[Boltzmann equation in the hybrid HSE06, with Mg's mass set to 65.4] MgZn2Te3 (#9), temperature: 300, mass of: Mg, mass: 65.4: Γ_4ph/Γ_total of heat-carrying modes (300 K, BTE, HSE06, modified mass for one element) = 17.0 %, median mean free path for heat conduction at 300 K from the phonon Boltzmann equation with HSE06 and a modified mass for one element = 273.8 nm, HSE06 phonon BTE thermal conductivity in the a direction at 300 K with a modified mass for one atomic species = 11.28 W/m-K, BTE-calculated LTC along the b axis at 300 K using the HSE06 hybrid functional with one element assigned a different mass = 10.42 W/m-K, κph parallel to c at 300 K from the Peierls–Boltzmann equation at the HSE06 level, with one element assigned a different mass = 11.12 W/m-K
[Boltzmann equation in the hybrid HSE06, with Cd's mass set to 24.3] Mg2CdTe3 (#9), temperature: 300, mass of: Cd, mass: 24.3: Γ_4ph/Γ_total of heat-carrying modes (300 K, BTE, HSE06, modified mass for one element) = 18.4 %, median mean free path for heat conduction at 300 K from the phonon Boltzmann equation with HSE06 and a modified mass for one element = 326.6 nm, HSE06 phonon BTE thermal conductivity in the a direction at 300 K with a modified mass for one atomic species = 12.38 W/m-K, BTE-calculated LTC along the b axis at 300 K using the HSE06 hybrid functional with one element assigned a different mass = 11.88 W/m-K, κph parallel to c at 300 K from the Peierls–Boltzmann equation at the HSE06 level, with one element assigned a different mass = 12.51 W/m-K
[Boltzmann equation in the hybrid HSE06, with Te's mass set to 32.1] Mg6Te5Se (#12), temperature: 300, mass of: Te, mass: 32.1: Γ_4ph/Γ_total of heat-carrying modes (300 K, BTE, HSE06, modified mass for one element) = 17.4 %, median mean free path for heat conduction at 300 K from the phonon Boltzmann equation with HSE06 and a modified mass for one element = 17.1 nm, HSE06 phonon BTE thermal conductivity in the a direction at 300 K with a modified mass for one atomic species = 2.19 W/m-K, BTE-calculated LTC along the b axis at 300 K using the HSE06 hybrid functional with one element assigned a different mass = 2.10 W/m-K, κph parallel to c at 300 K from the Peierls–Boltzmann equation at the HSE06 level, with one element assigned a different mass = 2.21 W/m-K